r2SCAN+rVV10 predicts that Al2BaLa5O2 (space group P4/mmm) has a calculated band gap of 0.00 eV.

r2SCAN+rVV10 gives AgAlMg2Se4 (space group I-42m) a depth of the self-trapped hole's level of 0.47 eV and a hole self-trapping energy of 0.11 eV.

HSE06 predicts that zinc disulfide (space group Pnnm) has a calculated least direct gap of 2.30 eV, a density of 3.95 g/cm³ and an energy above competing phases of 193 meV/atom.

r²SCAN gives CsNi12Be8CdAs4 (space group Pmmm) a bulk modulus of 85 GPa.

HSE06 predicts that BaHfSe2Te (space group Pnma) has a calculated least direct gap of 0.99 eV and a calculated band gap with spin-orbit coupling of 0.76 eV.

r²SCAN gives the (211) Pu2C3-type diyttrium tricarbide surface a surface energy of 1.21 J/m².

r2SCAN+rVV10 gives Hg4MgS4Se (space group I-4) a density of 6.72 g/cm³, an energy above competing phases of 51 meV/atom and a cohesive energy of 2.46 eV/atom.

r²SCAN gives the (310) Cu2NiSi surface (space group Cmce) (spin-restricted) a surface energy of 1.57 J/m².

r2SCAN+rVV10 predicts that the (010) antimony(III) azide surface (space group P-1) has an ionization energy of 7.06 eV.

r²SCAN predicts that the (511) surface of IrIn31Sb32 (space group Cm) has an adsorption energy of whole CH4 in r2SCAN of -0.31 eV.

PBEsol+U+V gives CoO4V (space group Cmcm) (element: Co) a mean U by linear response of 8.85 eV, a mean V to the ligands by linear response of 1.41 eV and a d share of the valence-band top by PBEsol+U+V of 7 %.

r²SCAN gives NO2SmTi (space group Pmn21) a formation energy of -2.98 eV per atom.